1. a-InGaZnO4, O atom (bonded to 2 In and 2 Ga; 2.79 Å from the defect) at an O vacancy holding one H (charge -1; as H on metal; the missing O was bonded to 1 In, 1 Ga and 1 Zn; nearest metals Ga at 1.8 Å, Zn at 2.1 Å, In at 2.6 Å, Zn at 2.7 Å and Zn at 3.3 Å): HSE06 on r2SCAN geometries (remark: such values missed their lab check; a learned potential made the glass; it may ionize in a larger cell; metals trap two of the electrons, and in HSE06 such forms are almost never as stable as charge +1; includes a lasting rearrangement of the glass) ¹⁷O QCC (C_Q) 1.92 MHz
2. Si(100)-2×1 saturated with one NH2 and one H per dimer (NH2 groups aligned on one side of the row), band of the bend of NH bonded to two Si (the higher in wavenumber of 2 such; one mode per cell) at the reacting site after the step N-H* + SiMe3(NMe2) → N-SiMe3* + HNMe2, slab model with a cell area of 1.2 nm²: PBEsol (remark: the product may have lower forms) harmonic normal-mode frequency 1208 cm^-1
3. tetragonal TiPbO3 [P4mm], substitutional Cu impurity at the Ti site (Cu(Ti)): DD-RSH-CAM (remark: this method missed its lab check on levels) ZPL (e⁻ capture at q = -1) 3.16 eV, relaxation energy for electron capture in charge state -1 1.02 eV, mean phonon energy E_ph for capture of an electron by the -1 charge state 40 meV, lower bound on the Huang–Rhys factor S for electron capture in charge state -1 25.3, classical barrier for nonradiative electron capture in the -1 charge state 1.13 eV, E_em (radiative e⁻ capture, initial charge -1) 2.14 eV
4. carbon-depositing step CCHCH(C)O* → CCHCHO* + C* on the (0001) face of ruthenium: rev-vdW-DF2 d(C–C) at the saddle point for the bond being cleaved 2.03 angstrom, magnitude of the imaginary vibrational wavenumber at the saddle point, slab kept rigid 309 cm^-1, total net Bader charge of the adsorbed species in the TS geometry -1.40 e, ZPE correction to the forward barrier -0.08 eV
5. reaction SiH3OC(CH3)(CHC(CH3)(O))* → SiH2OC(CH3)(CHC(CH3)(O))* + H* on NiSi(111): non-spin-polarized r2SCAN+rVV10//rev-vdW-DF2 in VASP (remark: the same calculation in rev-vdW-DF2 missed its lab check; these minima needn't be the lowest) forward reaction barrier relative to the local minimum directly before the TS 0.165 eV, reverse barrier from the local minimum just after the transition state 0.015 eV
6. a-Ga2O3, O atom (bonded to 3 Ga at 1.81 to 2.03 Å), pristine, quenched model 3: r2SCAN (remark: such values missed their lab check; a learned potential made the glass) ¹⁷O QCC (C_Q) 4.75 MHz, EFG asymmetry parameter η 0.53
7. amorphous SiO2 slab terminated with OH at an areal density of 4.1 nm⁻², etch step (*O)2Si(OH)2 + H2O(g) + H2O(g) → (*O)Si(OH)3 + *OH + H2O(g) (H2O breaking the Si-O back bond, with a second H2O as the proton's relay; once the site has reacted with 1 H2O), Si site, reactant r(Si-O) = 1.61, 1.63, 1.63, 1.63 Å, rupture of the 1.63 Å bond, A_cell = 1.45 nm²: HSE06-D3(BJ)//r2SCAN+rVV10 (remark: r2SCAN+rVV10 missed its lab check on barriers; a barrierless path may exist; one patch of a glass that a learned potential made; one site of one small amorphous model; the surface is metastable, as it has a lower form) energy barrier from the adsorbed reactants to the transition state 1.51 eV, barrier height relative to the separated reactants 0.14 eV, transition-state energy relative to the adsorbed products 0.86 eV
8. reaction (Cp)* → CHCHCHCHCH* on Rh(111) precovered with 4.0 CO per nm², periodic surface cell of 1.01 square nanometres: harmonic transition-state theory on rev-vdW-DF2 (remark: this method missed its lab check on clean surfaces' barriers) log10(k_1/s⁻¹), forward step, T = 200 °C 1.5, log10(k_1/s⁻¹), forward step, T = 300 °C 3.6, log10(k_1/s⁻¹), forward step, T = 400 °C 5.0, log10 of the reverse rate constant in s⁻¹ at 300 °C 7.4
9. tetragonal (P42/nmc) ZrO2 with Lu on 12.5% of the cation sites and Ta on 12.5% of the cation sites, stress-free, one quasi-random Zr24Lu4Ta4O64 cell: r2SCAN+rVV10 (remark: not checked against measurements) average ion-clamped dielectric constant ε_∞ 5.03
10. wurtzite AlN with Mg on 16.7% of the cation sites and Ta on 8.33% of the cation sites, (0001) film at -1% biaxial strain, one quasi-random Al36Mg8Ta4N48 cell, single domain: r2SCAN (remark: not checked against measurements) stiffness coefficient C11 354 GPa, stiffness coefficient C12 143 GPa, stiffness coefficient C13 112 GPa, stiffness coefficient C33 313 GPa, stiffness coefficient C44 100 GPa
11. α-Al2O3 [R-3c], substitutional Si impurity at the Al site (Si(Al)), q = +1, defect density 1×10²⁰ cm⁻³, without phonon-carrier scattering, orientational average: HSE06 (partly with r2SCAN force constants) + T-matrix and Boltzmann transport (remark: the same calculation in r2SCAN missed its lab check on dopants that give free carriers) lattice thermal conductivity κ_L at 300 K in the mass-only approximation for defect scattering 37.3 W/mK
12. the reaction SiClN(CH3)2* → SiN(CH3)2* + Cl* on Si-terminated tetragonal MoSi2(112): rev-vdW-DF2 (remark: not checked against measurements) ΔE_r (each adsorbed species calculated separately) -0.08 eV
13. SiH3(NMe2) adsorbed on hydroxylated monoclinic HfO2(001), with 7.6 bridging OH per nm², undissociated, 0.95 molecules/nm²: r2SCAN+rVV10 (remark: partly dissociated, with a bond stretched by over 18%) adsorbate charge state from Bader charge analysis (net charge, electron gain negative) 0.12 e, change in vacuum level on adsorption 0.10 eV
14. electron-impact ion-pair formation from gas-phase SnCl(OH)2 giving Sn(OH)2⁺ and Cl⁻: CCSD(T)//ωB97X-D3(BJ) (remark: not checked against measurements) minimum energy thermochemically required for the reaction at 0 K 7.78 eV
15. Ta(HI)(NH)I2* on the N-terminated ε-TaN(10-11) surface: rev-vdW-DF2 (remark: some starts fell apart, so it may be short-lived) d_min(Ta–N), adsorbate Ta to surface N 2.04 angstrom, nearest-neighbour distance from adsorbate Ta to surface Ta 2.78 angstrom, d_min(I–Ta), adsorbate I to surface Ta 2.92 angstrom, d_min(N–Ta), adsorbate N to surface Ta 2.15 angstrom, length of the longest Ta-I bond within the adsorbed species 2.97 angstrom, I-H bond length of the adsorbed species 1.65 angstrom
16. CH3CH2CH2 on the Co/Si-terminated (110) surface of CoSi2: RPBE//rev-vdW-DF2 (remark: the same calculation in rev-vdW-DF2 missed its lab check) formation energy (reference species: CH4(g), H2(g)) 2.28 eV
17. Cu [Fm-3m], uniaxial tension along [111] superimposed on a constant hydrostatic pressure of 4 GPa, other stress components relaxed, stress and strain relative to the hydrostatic state: r2SCAN (remark: past the first instability in r2SCAN) volumetric strain at a tensile strain of 12.5% 7.6 %, volumetric strain at a tensile strain of 15% 9.4 %, volumetric strain at a tensile strain of 17.5% 11.1 %, volumetric strain at a tensile strain of 18.1% 11.6 %, volumetric strain at a tensile strain of 18.8% 12.1 %, volumetric strain at a tensile strain of 20% 13.1 %
18. the reaction MoHCp(CO)3(g) + 3/4 chd(g) → Mo(s) + 3/4 C6H6(g) + CpH(g) + 3/8 CH2CHCCH(g) + 3/2 CO2(g), chd: 1,3-cyclohexadiene: rev-vdW-DF2 (remark: this method missed its lab check, putting depositions too far uphill) electronic energy of reaction 0.04 eV, reaction Gibbs energy at 200 °C with all gaseous species at partial pressures of 1 bar -1.10 eV, reaction Gibbs energy at 300 °C with all gaseous species at partial pressures of 1 bar -1.34 eV, reaction Gibbs energy at 400 °C with all gaseous species at partial pressures of 1 bar -1.57 eV
19. 4H-SiC [P63mc], substitutional Mn impurity at the Si site (Mn(Si)), +1 charge state with 2 unpaired electrons, at the Si k site of the 4H polytype, orientationally averaged, excluding scattering by free carriers: PBEsol (partly with r2SCAN force constants) + T-matrix and Boltzmann transport (remark: the same calculation in r2SCAN missed its lab check on dopants that give free carriers; the defect's scattering is probably a little low; leaves out scattering by the defect's spin or reorientation; from a small supercell, whose images affect the defect strongly) κ_ph (T = 300 K, n_def = 1 × 10¹⁷ cm⁻³) 425 W/mK, lattice thermal conductivity κ_L (300 K, 1e18 defects/cm³) 418 W/mK, lattice heat conductivity for 1 × 10¹⁹ defects per cubic centimeter at 300 K 368 W/mK, phononic thermal conductivity at 300 K with 1 × 10²⁰ defects per cubic centimeter 227 W/mK, phononic thermal conductivity at 300 K with 1 × 10²¹ defects per cubic centimetre 101 W/mK
20. In-Zn-O in the amorphous phase (In:Zn at. ratio 1:2), In atom (neighbours O at 2.10, 2.10, 2.10 and 2.26 Å; nearest metal Zn at 2.89 Å; 1.81 Å from the defect) with the most spin in its sphere at an O vacancy (charge +1; the missing O was bonded to 1 In and 3 Zn; nearest metals Zn at 1.7 Å, In at 1.8 Å, Zn at 2.2 Å, Zn at 2.7 Å and In at 3.2 Å): r2SCAN (remark: not checked against measurements; a learned potential made the glass; it may ionize in a larger cell; this method's Ga and In couplings were 30 to 70% too small in two measured radicals; the isotropic part lacks core polarization; this form is never the stable one in HSE06) isotropic hyperfine constant A_iso of ¹¹⁵In 1826 MHz, smallest-magnitude eigenvalue of the In-115 hyperfine matrix 1781 MHz, principal hyperfine parameter A_ii of ¹¹⁵In (second largest in magnitude) 1781 MHz, largest-magnitude principal value of the ¹¹⁵In hyperfine tensor 1916 MHz
21. amorphous In-Zn oxide (In:Zn = 1:1), In atom (bonded to 5 O at 2.07 to 2.32 Å), defect-free, quenched sample 3: LAK on r2SCAN geometries (remark: such values missed their lab check, which had only other elements; a learned potential made the glass) C_Q(¹¹⁵In) 183 MHz
22. gas-phase reaction In(OMe)3 + H2O → In(OH)(OMe)2 + MeOH: ωB97M(2)//PBE0-D3(BJ) (remark: not checked against measurements; the saddle lies below the separated products; the reactants first form a complex; the barrier from the reactants' complex may be much higher) single-step enthalpy barrier at 298 K from separated reactants -53.5 kJ/mol
23. amorphous 1:3:6 indium-gallium-zinc oxide, Zn atom (neighbours O at 1.95, 1.98, 2.05 and 2.07 Å; nearest metal In at 3.11 Å), pristine, quenched model 3: LAK ΔSCF on r2SCAN geometries (remark: not checked against measurements; a learned potential made the glass) XPS chemical shift ΔE_b of the Zn 2p level relative to its mean in the defect-free film -0.25 eV
24. beta-Si3N4 [P63/m], substitutional Y impurity at the Si site (Y(Si)), charge-state-specific ground-state geometry: HSE06 (remark: the supercell may bias an open shell's anisotropy; a charge isn't stable at this strain; not checked against measurements) defect level E(0/-1) − E_v, (001) biaxial strain of -2% 0.539 eV